{"formula": "tantalum titanium carbide TaTiC₂", "sg": "P4/mmm", "case": "1 + 1 superlattice", "xc": "PBE", "direction-averaged ωp [eV]": 6.173, "in-plane Drude plasma frequency [eV]": 6.173, "free-carrier plasma energy in the c direction [eV]": 6.172, "ρ × λ (directional average) [10⁻¹⁶ Ω m²]": 9.437, "basal-plane ρλ [10⁻¹⁶ Ω m²]": 9.443, "ρλ along the c-axis [10⁻¹⁶ Ω m²]": 9.427}
{"formula": "D022 NbPd₃", "sg": "I4/mmm", "case": "+1.2% shear strain between [001] and [110]", "xc": "PBEsol", "remark": "doubtful: the differences between the cells may be largely numerical noise or rounding", "direction-averaged ωp [eV]": 4.439, "ρ × λ (directional average) [10⁻¹⁶ Ω m²]": 13.44}
{"formula": "CsCl-type RuSi", "sg": "Pm3̄m", "xc": "PW91", "direction-averaged ωp [eV]": 5.753, "ρ × λ (directional average) [10⁻¹⁶ Ω m²]": 16.37}
{"formula": "B2 CuPd", "sg": "Pm-3m", "xc": "r²SCAN", "direction-averaged ωp [eV]": 5.964, "ρ × λ (directional average) [10⁻¹⁶ Ω m²]": 9.902, "isotropic Poisson ratio (VRH)": 0.372}